Computed values

Formula & System & Functional & Remark & Reaction enthalpy at 298 K [eV] \\
\hline
the reaction Rh(hfac)(CO)2(g) + 3/4 Al(CH3)3(g) → Rh(s) + 3/4 Al(hfac)(CH3)2(g) + 1/2 CF3CHO(g) + 1/2 C2H4(g) + 2 CO(g) & hfac: hexafluoroacetylacetonate & ωB97M-V with measured sublimation enthalpies & this method missed its lab check & -0.86 \\